Calculated properties

According to HSE06+D3, Cd7Zn2(OH)Se2S6Cl in Cmc21 has a volume per atom of 22.5 A^3/atom.
According to r2SCAN meta-GGA, Ga2P3N7 in P2_12_12, #18 has a formation energy of -0.36 eV/atom.